Computed values

[r2SCAN meta-GGA] Ti₂CuAl₃ in No. 156: density of states within about 0.4 eV of the Fermi level = 0.667 states/eV per atom
[r2SCAN+SOC] ordered Sn₀.₅Ge₀.₅ in No. 8, substitutional bismuth on the germanium site (Bi(Ge)) (next to 2 Ge and 2 Sn), 1-in-18 replacement (remark: doubtful: it includes the strain energy of another functional's geometry): substitution energy = 0.63 eV
[DFT (PBEsol)] Zr₂TiCN₂ in No. 156, substitutional tantalum on the zirconium site (Ta(Zr)) (next to 3 C and 3 N), 1-in-8 replacement: substitution energy = 0.89 eV
[r2SCAN meta-GGA] Rb₂AgNiF₆ in No. 225, (110)-oriented surface, 8.9-Å-thick slab: work function = 5.93 eV
[rVV10] Pb₅S₂I₆ in No. 12, isolated sheet, 1-layer-thick film: cleavage energy = 0.35 J/m2
[r2SCAN meta-GGA] Ta₄Cr₂C₃ in No. 156: density of states within about 0.4 eV of the Fermi level = 0.408 states/eV per atom
[rigid-ion Morse (force field)] MgZn₂O₃ in No. 31: volume = 11.8 Å³/atom
[r2SCAN+rVV10] ZrNbNiP in P21/m: density of states within about 0.4 eV of the Fermi level = 0.687 states/eV per atom